Simulation summary

Formula  Symmetry  System  Method  Remark  Result
nickel disilicide (NiSi2)  Fm-3m  Ag substitutional on Ni  r²SCAN  -  q_Bader(Ag) -0.89 e; magnetic moment on the Ag atom 0 Bohr magnetons; relaxation volume 15.7 Å³; minimum Ag-Si distance 2.49 angstrom
interstitial Ag in amorphous Si4O5N2  -  q = 0, cell-to-cell mean  r²SCAN  a learned potential made the glass; charge or spin leaves the guest in some cells  Bader charge of Ag in the initial state of the migration 0.49 e; initial-state total magnetic moment for migration 1 Bohr magnetons; dNN(Ag) in the initial state of migration 2.16 angstrom; E_strain of the glass (initial state of migration) 2.55 eV
cobalt disilicide (CoSi2)  Fm-3m  Ag_i diffusion  r²SCAN  -  Bader charge on Ag at the saddle point -0.87 e